Compound	Space group	Case	Method	Result	measured
S	Cmmm	-	DFT-PBE	theoretical band-gap energy 0.0 eV	S (Fddd): band gap = 2.6 eV (300 K)
W₂MoSi₆	C222, No. 21	neutral Si-on-W antisite (SiW), 36-atom cell, chemical potentials of the pure elements	DFT-PBEsol	ΔEf 4.3 eV	-
titanium orthosilicate (TiSiO₄)	Cmmm, No. 65	(100) slab, 9.4 Å thick layer	MACE-MPA-0+D3(BJ) (machine-learned potential)	γ_surf 1.2 J/m^2	-
BiSbSe2Te	R3m	sheet, 1 layer	RPBE+D3	electron band mass 0.10 m0	-